Simulation summary

At the r²SCAN with HSE06 band edges level, Nd on Al's site in Al2Si2O7 in C2/c (in the growth that favours it most) (remark: further charges may be stable) shows a midgap formation energy of 2.55 eV.